{"compound": "non-crystalline HfO2 with 6.7 surface OH groups per square nanometer", "system": "reaction [C4H9S]* + HfCp(NMe2)3 → NMe2* + [C4H9S]Hf(C5H5)(NMe2)2 (HfCp(NMe2)3 = (cyclopentadienyl)tris(dimethylamido)hafnium) at a full inhibitor layer of butanethiol (bound by BuSH + OH* → C4H9S* + H2O; 3.3 per nm²), less one molecule per cell,, 1.19 nm² cell", "method": "rev-vdW-DF2//r²SCAN+rVV10", "remark": "not checked against measurements; from a constrained structure, not a true saddle; one patch of a glass that a learned potential made; the constraint may raise the top; the products lie above the transition state", "transition-state energy relative to the separated reactants [eV]": 0.76}
{"compound": "non-crystalline Si3N4 with 4.3 surface NH2 and 4.3 surface NH per square nanometer", "system": "reaction N-[C4H8O]* + RuCp2 → N-Ru(C5H5)* + [C4H8O]C5H5* (RuCp2 = bis(cyclopentadienyl)ruthenium) at a full inhibitor layer of butanal (bound by butanal → C4H8O*; 0.9 per nm²), 1.16 nm² cell", "method": "HSE06-D3(BJ)//r²SCAN+rVV10", "remark": "not checked against measurements; a higher saddle may lie on the way; from a constrained structure, not a true saddle; its edge-sharing tetrahedra may be unusually reactive; one patch of a glass that a learned potential made; the slab has a lower form", "transition-state energy relative to the separated reactants [eV]": 3.48, "transition-state energy relative to the adsorbed state [eV]": 4.47}
{"compound": "OSG (SiCOH) with one methyl group per Si atom (modeled as Si22C22O33H66)", "system": "reaction Si-O + HCl → Si-Cl + H-O of one molecule with one Si-O bond, mean over 3 typical bonds", "method": "r²SCAN on r²SCAN+rVV10 geometries", "remark": "barely checked against measurements; the glass is a bond-switching model; probably about 0.2 eV too low, to judge by coupled cluster on molecules", "reaction barrier measured from the free molecule and the empty glass [eV]": 1.51, "activation energy E_a from the lowest-energy pre-reaction state at the bond [eV]": 1.63}
{"compound": "hydrogenated amorphous silicon carbonitride (SiCN:H) with 39% H (modelled as Si36N22C28H54)", "system": "reaction Si-CH3 + H2O → Si-OH + CH4 of one molecule with one Si-CH3 bond, at one 1.86 Å bond picked as typical, with the attacked Si bonded to 2 N and 2 C, and the leaving C to 3 H and 1 Si at angles of 110°, 110° and 113° to the bond", "method": "r²SCAN on r²SCAN+rVV10 geometries", "remark": "barely checked against measurements; the glass is a bond-switching model; probably about 0.2 eV too low, to judge by coupled cluster on molecules", "reaction barrier measured from the free molecule and the empty glass [eV]": 1.92, "activation energy E_a from the lowest-energy pre-reaction state at the bond [eV]": 2.26}
{"compound": "bare Mo(110) slab", "system": "reaction Mo(NMe2)4 → C8H23MoN4* + H* (by C-H scission; Mo(NMe2)4 = tetrakis(dimethylamido)molybdenum), 1.12 nm² cell", "method": "optB88-vdW//r²SCAN+rVV10", "remark": "r2SCAN+rVV10 missed its lab check on barriers; other bonds change too", "transition-state energy relative to the separated reactants [eV]": -3.42}
{"compound": "native-oxide model for ruthenium consisting of a disordered RuO2 layer on Ru(0001) with 3.8 OH per square nanometre", "system": "reaction Ru(tmm)(CO)3 → Ru(tmm)(CO)2* + CO (Ru(tmm)(CO)3 = tricarbonyl(trimethylenemethane)ruthenium) at a full inhibitor layer of acetic acid (bound by AcOH + OH* → C2H3O2* + H2O; 3.8 per nm²), less one molecule per cell,, 1.57 nm² cell", "method": "optB88-vdW//r²SCAN+rVV10", "remark": "not checked against measurements; from a constrained structure, not a true saddle; its electronic state is in doubt; one patch of a glass that a learned potential made; the reference layer relaxed to a lower form; the true top may be higher", "transition-state energy relative to the separated reactants [eV]": 0.51, "transition-state energy relative to the adsorbed state [eV]": 1.45, "TS energy on the inhibited surface relative to that on the uninhibited surface, each at its best site [eV]": 0.22}
{"compound": "non-crystalline SiO2 with 4.1 surface OH groups per square nanometer", "system": "reaction O-H* + MoF6 → O-MoF5* + HF at a full inhibitor layer of trimethoxy(propyl)silane (bound by Si(nPr)(OMe)3 + H* → SiC5H13O2* + CH4O; 2.8 per nm²), less one molecule per cell,, 1.45 nm² cell", "method": "optB88-vdW//r²SCAN+rVV10", "remark": "not checked against measurements; one patch of a glass that a learned potential made; the slab has a lower form", "transition-state energy relative to the separated reactants [eV]": 0.44, "transition-state energy relative to the adsorbed state [eV]": 1.13, "ΔE_rxn (separated reactants → adsorbed products) [eV]": -0.21, "reaction energy between isolated reactants and isolated products [eV]": -0.28}
{"compound": "adsorbate-free amorphous Al2O3", "system": "reaction O-[C4H12NSi]* + MoO2Cl2 → O-MoOCl2(O[C4H12NSi])* at a full inhibitor layer of (dimethylamino)trimethylsilane (bound by SiMe3(NMe2) → SiC4H12N* + CH3*; 0.9 per nm²), 1.11 nm² cell", "method": "optB88-vdW//r²SCAN+rVV10", "remark": "not checked against measurements; an unconfirmed saddle; one patch of a glass that a learned potential made", "transition-state energy relative to the separated reactants [eV]": 0.97, "transition-state energy relative to the adsorbed state [eV]": 2.74}
{"compound": "bare Ru(0001) slab", "system": "reaction Ru(dmpd)2 → C14H21Ru* + H* (by C-H scission; Ru(dmpd)2 = bis(2,4-dimethylpentadienyl)ruthenium) at a full inhibitor layer of aniline (bound by aniline → C6H6N* + ½ H2; 1.9 per nm²), 1.57 nm² cell", "method": "rev-vdW-DF2//r²SCAN+rVV10", "remark": "not checked against measurements", "transition-state energy relative to the separated reactants [eV]": 0.33, "transition-state energy relative to the adsorbed state [eV]": 1.24, "TS energy on the inhibited surface relative to that on the uninhibited surface, each at its best site [eV]": 3.29, "ΔE_rxn (separated reactants → adsorbed products) [eV]": -0.53}
{"compound": "clean TiN(100) surface", "system": "reaction RuO4 → RuO3* + O* at a full inhibitor layer of butanethiol (bound by BuSH → C4H9S* + ½ H2; 5.6 per nm²), less one molecule per cell,, 1.78 nm² cell", "method": "r²SCAN+rVV10", "remark": "not checked against measurements; its electronic state is in doubt; the inhibitors move aside, over an unknown barrier; the reference layer relaxed to a lower form; the top may be a constrained point on the way into the layer", "transition-state energy relative to the separated reactants [eV]": -0.44, "TS energy on the inhibited surface relative to that on the uninhibited surface, each at its best site [eV]": 6.55}
{"compound": "amorphous InGaZnO4 with 6.9 OH per nm²", "system": "reaction Ru(tmm)(CO)3 → Ru(tmm)(CO)2* + CO (Ru(tmm)(CO)3 = tricarbonyl(trimethylenemethane)ruthenium) at a full inhibitor layer of butanethiol (bound by BuSH + OH* → C4H9S* + H2O; 5.2 per nm²), 1.16 nm² cell", "method": "rev-vdW-DF2//r²SCAN+rVV10", "remark": "not checked against measurements; from a constrained structure, not a true saddle; one patch of a glass that a learned potential made; the slab has a lower form", "transition-state energy relative to the separated reactants [eV]": 5.65, "transition-state energy relative to the adsorbed state [eV]": 6.13, "TS energy on the inhibited surface relative to that on the uninhibited surface, each at its best site [eV]": 4.73}
{"compound": "B- and P-doped silica glass with B:P:Si = 3:2:14 (simulated as Si28B6P4O75)", "system": "reaction P-O + H2 → P-H + H-O of one molecule with one P-O bond, at one 1.58 Å bond picked for a low transition state, with the attacked P bonded to 4 O, and the leaving O to 1 P and 1 Si at an angle of 122° to the bond", "method": "r²SCAN on r²SCAN+rVV10 geometries", "remark": "barely checked against measurements; the glass is a bond-switching model; probably about 0.2 eV too low, to judge by coupled cluster on molecules; the highest of 3 saddles; the H passes by way of another atom; a higher saddle may lie on the way", "reaction barrier measured from the free molecule and the empty glass [eV]": 1.07, "activation energy E_a from the lowest-energy pre-reaction state at the bond [eV]": 1.04}
{"compound": "bare W(110) slab", "system": "reaction Hf(NMe2)4 → C8H23HfN4* + H* (by C-H scission; Hf(NMe2)4 = tetrakis(dimethylamido)hafnium) at a full inhibitor layer of trimethoxy(phenyl)silane (bound by SiPh(OMe)3 → SiC9H13O3* + ½ H2; 1.3 per nm²), less one molecule per cell,, 1.48 nm² cell", "method": "rev-vdW-DF2//r²SCAN+rVV10", "remark": "not checked against measurements", "transition-state energy relative to the separated reactants [eV]": -2.00, "transition-state energy relative to the adsorbed state [eV]": 0.36, "TS energy on the inhibited surface relative to that on the uninhibited surface, each at its best site [eV]": 1.04, "ΔE_rxn (separated reactants → adsorbed products) [eV]": -3.37}
{"compound": "Zn2SiO4 in non-crystalline form", "system": "reaction Si-O + H2O → Si-OH + H-O of one molecule with one Si-O bond, at one 1.66 Å bond picked as typical, with the attacked Si bonded to 4 O, and the leaving O to 2 Si and 1 Zn at angles of 120° and 121° to the bond", "method": "r²SCAN on r²SCAN+rVV10 geometries", "remark": "barely checked against measurements; a learned potential made the glass; other bonds change too; probably about 0.2 eV too low, to judge by coupled cluster on molecules; the search is unsure in glasses with a metal; the highest of 2 saddles; includes a lasting rearrangement of the glass", "reaction barrier measured from the free molecule and the empty glass [eV]": 1.68}
{"compound": "Cu2O(100) with 5.6 bridging OH per nm² (a model of copper's native oxide)", "system": "reaction [C4H12NSi]* + Ru(tmm)(CO)3 → [C4H12NSi]Ru(tmm)(CO)2* + CO (Ru(tmm)(CO)3 = tricarbonyl(trimethylenemethane)ruthenium) at a full inhibitor layer of bis(dimethylamino)dimethylsilane (bound by SiMe2(NMe2)2 + H* → SiC4H12N* + C2H7N; 1.4 per nm²), less one molecule per cell,, 1.43 nm² cell", "method": "optB88-vdW//r²SCAN+rVV10", "remark": "not checked against measurements; an unconfirmed saddle", "transition-state energy relative to the separated reactants [eV]": 1.35, "transition-state energy relative to the adsorbed state [eV]": 2.17}
{"compound": "non-crystalline Ta2O5 with 4.7 surface OH groups per square nanometer", "system": "reaction [C2H3O2]* + Ru(tmm)(CO)3 → [C2H3O2]Ru(tmm)(CO)2* + CO (Ru(tmm)(CO)3 = tricarbonyl(trimethylenemethane)ruthenium) at a full inhibitor layer of acetic acid (bound by AcOH + OH* → C2H3O2* + H2O; 3.9 per nm²), less one molecule per cell,, 1.27 nm² cell", "method": "optB88-vdW//r²SCAN+rVV10", "remark": "not checked against measurements; from a constrained structure, not a true saddle; one patch of a glass that a learned potential made; the slab has a lower form", "transition-state energy relative to the separated reactants [eV]": 0.45, "transition-state energy relative to the adsorbed state [eV]": 1.83}